Computed values

Q: What does r²SCAN give for AlB2-type TiB2 (P6/mmm)?
A: The theoretical density is 4.52 g cm⁻³, the energy relative to competing phases is -258 meV atom⁻¹, the energy of cohesion is 6.80 eV/atom and the DOS(E_F) is 0.12 per eV per atom.
Experimentally, TiB2 (P6/mmm) has a density of 4.53 g/cm³ (AlB2 type (C32), X-ray density) and a cohesive energy of 445 kcal/mol (derived from formation enthalpy at 298 K).

Task: estimate the r²SCAN result for chalcopyrite MgSiN2 (I-42d).
Answer: theoretical density 3.16 g cm⁻³, energy relative to competing phases 33 meV atom⁻¹ and energy of cohesion 5.33 eV/atom
In experiments on MgSiN2 (Pna21), the density is 3140 kg/m³ (ceramic, 300 K).

Q: What does r²SCAN give for MgAl2Ti3O10 (P-1)?
A: The theoretical density is 3.98 g cm⁻³, the energy relative to competing phases is 45 meV atom⁻¹ and the energy of cohesion is 6.46 eV/atom.

Q: What does r²SCAN give for InAlN2 (Pna21)?
A: The theoretical density is 5.54 g cm⁻³, the energy relative to competing phases is 14 meV atom⁻¹ and the energy of cohesion is 4.74 eV/atom.

Q: What does r²SCAN give for Cs2P2Si (Ibam)?
A: The theoretical density is 3.53 g cm⁻³, the energy relative to competing phases is -119 meV atom⁻¹ and the energy of cohesion is 3.18 eV/atom.

Q: What does r²SCAN give for Ba11FH24KO3Ru4 (Pm)?
A: The theoretical density is 5.28 g cm⁻³, the energy relative to competing phases is 36 meV atom⁻¹ and the energy of cohesion is 3.61 eV/atom.

Task: estimate the r²SCAN result for KF (potassium fluoride) (P63/mmc).
Answer: theoretical density 2.57 g cm⁻³, energy relative to competing phases 15 meV atom⁻¹ and energy of cohesion 3.78 eV/atom
Experimentally, KF (Fm-3m) has a cohesive energy of 731 kJ/mol (heats of formation). Experimentally, KF (NaCl type, Fm-3m) has a density of 2.48 g/cm³ (293 K).

Task: estimate the r²SCAN result for C3Sc2 (I-43d).
Answer: theoretical density 3.69 g cm⁻³, energy relative to competing phases 129 meV atom⁻¹, energy of cohesion 6.57 eV/atom and DOS(E_F) 0.20 per eV per atom

Task: estimate the r2SCAN+U result for CoMg20O21 (P-3m1).
Answer: theoretical density 3.74 g cm⁻³ and energy relative to competing phases 1 meV atom⁻¹

Q: What does r2SCAN+D4 give for pilsenite (Bi4Te3)?
A: The theoretical density is 8.27 g cm⁻³, the energy relative to competing phases is -6 meV atom⁻¹ and the DOS(E_F) is 0.02 per eV per atom.
In the lab, it shows a density of 8.45 g/cm³ (pilsenite).

Q: What does r2SCAN+rVV10 give for gamma′-V2O5 (Pnma)?
A: The theoretical density is 3.29 g cm⁻³, the energy relative to competing phases is 28 meV atom⁻¹ and the energy of cohesion is 5.92 eV/atom.
Experimentally, V2O5 (Pmmn) has a cohesive energy of 5.56 eV per atom. Experimentally, V2O5 (orthorhombic, Pmmn) has a density of 3.35 g/cm³.

Q: What does r²SCAN give for AlB2-type BaGa2 (P6/mmm)?
A: The theoretical density is 5.31 g cm⁻³, the energy relative to competing phases is -52 meV atom⁻¹, the energy of cohesion is 3.15 eV/atom and the DOS(E_F) is 0.61 per eV per atom.

Task: estimate the r2SCAN+rVV10 result for CdSiN2 (I-42d).
Answer: theoretical density 5.99 g cm⁻³, energy relative to competing phases 5 meV atom⁻¹ and energy of cohesion 4.72 eV/atom

Q: What does r²SCAN give for NNbO3S4Zr3 (P21)?
A: The theoretical density is 5.03 g cm⁻³ and the energy of cohesion is 6.39 eV/atom.

Q: What does r²SCAN give for NiRh3Be16Al4 (P-43m)?
A: The theoretical density is 4.59 g cm⁻³, the energy relative to competing phases is 10 meV atom⁻¹, the energy of cohesion is 4.51 eV/atom and the DOS(E_F) is 0.19 per eV per atom.

Q: What does r²SCAN give for Si2CTe (P-421m)?
A: The theoretical density is 4.10 g cm⁻³, the energy relative to competing phases is 141 meV atom⁻¹ and the energy of cohesion is 4.87 eV/atom.